Simulation summary

## CSi₁₃ (R3m)
PET-OMat-S (machine-learned potential) results
min. optical phonon freq. at Γ (imag. as negative): 67.91 cm^-1

## Li₂Rb₂OBr₂ (I4/mmm)
BLYP+D3 results
min. optical phonon freq. at Γ (imag. as negative): -219.1 cm^-1

## ZrSeTe (P-3m1)
BEEF-vdW results
min. optical phonon freq. at Γ (imag. as negative): 14.70 cm^-1

## Rh₂Fe₂Ba₂As₃P (C2)
MACE-MPA-0 (machine-learned potential) results
min. optical phonon freq. at Γ (imag. as negative): 52.21 cm^-1

## AlCu₂Ni (P4/mmm)
EAM (force field) results
min. optical phonon freq. at Γ (imag. as negative): 132.2 cm^-1

## Pt₅Se₆Te₄ (P3m1), at 2 GPa
rVV10 results
min. optical phonon freq. at Γ (imag. as negative): 23.75 cm^-1

## Bi₄Sb₂S₃ (P-3m1), +0.75% equibiaxial strain in (0001)
r²SCAN+D3(BJ) results
min. optical phonon freq. at Γ (imag. as negative): -59.75 cm^-1

## In₃PtRh₂Mg₃ (P-62m)
PET-OMat-S (machine-learned potential) results
min. optical phonon freq. at Γ (imag. as negative): 72.53 cm^-1

## Pt₃SnZrSe₁₀ (P3m1), at 3 GPa
r²SCAN+D3(BJ) results
min. optical phonon freq. at Γ (imag. as negative): 23.65 cm^-1

## In4AsP3 (Cm)
GFN1-xTB (tight binding) results
min. optical phonon freq. at Γ (imag. as negative): 33.10 cm^-1

## NiSi (P63/mmc)
r2SCAN results
min. optical phonon freq. at Γ (imag. as negative): 182.0 cm^-1

## BiMgPbH (P4/nmm), keeping the BaMgBiH lattice
r2SCAN results
min. optical phonon freq. at Γ (imag. as negative): -463.2 cm^-1

## Zn₂RhBa (R-3m)
PBEsol results
min. optical phonon freq. at Γ (imag. as negative): 49.50 cm^-1

## ThK₂Br₆ (P-31m), under uniaxial strain of -2% in the [11-20] direction
HSE06+D3(BJ) results
min. optical phonon freq. at Γ (imag. as negative): -29.57 cm^-1

## rocksalt CaO (Fm-3m), ε_biax = +1.6% in the (111) plane, all other strains zero
r²SCAN+D3(BJ)-ATM results
min. optical phonon freq. at Γ (imag. as negative): 266.6 cm^-1
average electronic part of the relative permittivity: 3.514
directionally averaged long-wavelength refractive index: 1.875
ne − no: -0.007
measured: unstrained CaO (Fm-3m): electronic permittivity = 3.28 (square of refractive index), refractive index = 1.83 (at 589.3 nm, 293 K)

## Nb2C (P-3m1), -3.6% uniaxial strain along [0001], other dimensions held
r2SCAN results
min. optical phonon freq. at Γ (imag. as negative): 158.6 cm^-1